The (11-20) surface of KTlI2 [R-3m] (12.3 Å film) was studied in HSEsol (remark: doubtful: it includes the strain energy of another functional's geometry), where its specific surface energy equals 0.17 J/m². The (010) surface of V3W3Cr2 [Immm] (6.4 Å film) was studied in DFT (PBEsol), where its specific surface energy equals 3.40 J/m². Within MACE-MPA-0 (machine-learned potential), Na2LiCoH6(11-20) [P-3m1] (slab thickness = 7.5 Å) is found to have a specific surface energy of 0.45 J/m². Within DFT-LDA, the (100) surface of Ca2Ir2Al3 [C2/m] (9.4 Å film) (remark: doubtful: it includes the strain energy of another functional's geometry) is found to have a specific surface energy of 1.47 J/m². Within PET-OMat-S (machine-learned potential), BaIrPtGa2(100) [P4/nmm] (slab thickness = 10.9 Å) is found to have a specific surface energy of 0.86 J/m². Within TM, In3Ga2P4Sb(010) [Cm] (slab thickness = 6.2 Å) (remark: doubtful: it includes the strain energy of another functional's geometry) is found to have a specific surface energy of 0.72 J/m². Within DFT (r2SCAN), the (100) surface of BaAuSn [Imm2] (7.4 Å film) is found to have a specific surface energy of 0.71 J/m². The (11-20) surface of LaMnSbO6 [P312] (5.1 Å film) was studied in DFT (PBEsol), where its specific surface energy equals 1.11 J/m². Within MACE-MPA-0 (machine-learned potential), Ir2Ni(110) [Immm] (slab thickness = 13.0 Å) is found to have a specific surface energy of 2.12 J/m². Within DFT (r2SCAN), the (100) surface of CaRuGa2 [Pnma] (11.0 Å film) is found to have a specific surface energy of 1.35 J/m². Na3CrO4(100) [I-42m] (slab thickness = 7.5 Å) was studied in DFT (r2SCAN), where its specific surface energy equals 0.72 J/m². MgPbS2(100) [C2/m] (slab thickness = 14.0 Å) was studied in r2SCAN+rVV10 (remark: doubtful: it includes the strain energy of another functional's geometry), where its specific surface energy equals 0.35 J/m². PbSbO2I(100) [Cmcm] (slab thickness = 11.5 Å) was studied in DFT (r2SCAN), where its specific surface energy equals 0.42 J/m². CaFeCoC2(100) [I-4m2] (slab thickness = 5.1 Å) was studied in DFT-LDA (remark: doubtful: it includes the strain energy of another functional's geometry), where its specific surface energy equals 2.61 J/m². CaTaN2(11-20) [R-3m] (slab thickness = 9.4 Å) was studied in PET-MAD-S 1.6 (machine-learned potential), where its specific surface energy equals 1.95 J/m². Within DFT (PBEsol), LaNbPO(100) [P4/nmm] (slab thickness = 6.0 Å) is found to have a specific surface energy of 1.63 J/m².